BaSrGe3 in #63 was studied in r2SCAN, where its mean Bader charge (Ba) equals 1.24 e, its mean Bader charge (Sr) equals 1.32 e and its mean Bader charge (Ge) equals -0.85 e.